Computed values

Compound	Space group	Functional	Average volume per atom [Å³ per atom]
MgRh6In5	Cmmm	r²SCAN	16.2
KAcRhO3	C2/m	r²SCAN	16.8